First-principles data

Task: estimate the PBEsol on HSE06 geometries result for Mg on Zr's site next to Ti on Zr's site in monoclinic ZrO2 in P21/c (charge -1, spin 1/2, about C1 symmetry) (remark: this charge is never the stable one).
Answer: net spin on all the Mg atoms 0.00 electrons, net spin on all the O atoms 1.04 electrons, net spin on all the Ti atoms 0.00 electrons and net spin on all the Zr atoms -0.04 electrons

Q: What does DD-PBE0 on HSE06 geometries give for N on O's site next to a vacancy of Y in cubic Y2O3 in Ia-3 (charge -3, spin 1/2, on the Y site with 6 O at a mean 2.28 Å, about C1 symmetry, nucleus: Y with 1 N at 2.22 Å and 5 O at 2.27 to 2.36 Å, 2.22 Å from the atom with the most spin) (remark: the isotropic part lacks core polarization)?
A: The isotropic ⁸⁹Y hyperfine coupling a is 6.50 MHz and the axial ⁸⁹Y hyperfine coupling b (A∥ = a + 2b) is -1.32 MHz.

Q: What does ωB97M-V/SMD//B3LYP-D4 with no outer waters give for the aqueous conversion of [Ce(SO4)(H2O)7]²⁺ (tricapped trigonal prismatic, singlet, ligand bound by 2 sulfuryl O) to [Ce(SO4)(H2O)7]²⁺ (square antiprismatic, singlet, ligand bound by 1 sulfuryl O) (ligand, in any protonation state: sulfate) (remark: not checked against measurements)?
A: The standard Gibbs energy change at 25 °C is 3.5 kJ/mol.

Q: What does PBEsol on HSE06 geometries give for a defect pair of a hafnium atom occupying an aluminum lattice site and a hafnium atom occupying an aluminum lattice site in alpha-Al₂O₃ (charge -1, spin 1/2, about Ci symmetry, nucleus: Hf with 6 O at 2.07 to 2.21 Å, part of the defect and with the most spin, mean of 2 alike) (remark: hardly checked against measurements for such a metal; the orbital term is left out, and may be large; the isotropic part lacks core polarization)?
A: The isotropic ¹⁷⁷Hf hyperfine coupling a is 12.2 MHz and the axial ¹⁷⁷Hf hyperfine coupling b (A∥ = a + 2b) is -9.63 MHz.

Task: estimate the PBEsol result for Sn in I4₁/amd (white-tin-type structure, (010)[001] shear, other stresses relaxed) (remark: the same calculation in r2SCAN missed its lab check; so low a stress is rough, and there may be a later peak; the functionals may not fail in the same way; the crystal gives way abruptly).
Answer: ideal shear strength (first peak of the true stress) 1.41 GPa

Q: What does vdW-DF2 give for CO adsorbed on Co(0001), with a full layer of H in fcc hollows (coverage 1.19 per nm², intact) (remark: not checked against measurements)?
A: The adsorption energy (negative if bound) is -0.05 eV.

Task: estimate the r2SCAN+rVV10 result for (Ba, W):Hf₀.₅Zr₀.₅O₂, antipolar orthorhombic Pbca, Ba/(all cations) = 3.12%, W/(all cations) = 3.12% (zero stress, one Hf₁₅Zr₁₅BaWO₆₄ special quasirandom structure (SQS)).
Answer: effective coordination number of W 6.5, mean bond length of W 1.979 Å, effective coordination number of O 3.3 and mean bond length of O 2.132 Å

Task: estimate the LAK on r2SCAN geometries result for Mg-doped 4H-SiC (P6₃mc, 3.0×10²¹ cm⁻³, 6.25% of Si sites substituted) (charge-neutral periodic doping, quasicubic site bonded to 4 carbon atoms, cell fixed to the undoped r2SCAN lattice, dopant site symmetry 3m, no spin-orbit interaction) (remark: not checked against measurements; another form is close in energy, and other methods may prefer it; the valence band edge is ill-defined).
Answer: shift on doping of the lowest level into which the valence band edge splits (majority spin) -0.279 eV, spectral weight of the lowest level into which the valence band edge splits (majority spin) 32 %, shift on doping of the second-lowest level into which the valence band edge splits (majority spin) 0.108 eV and spectral weight of the second-lowest level into which the valence band edge splits (majority spin) 63 %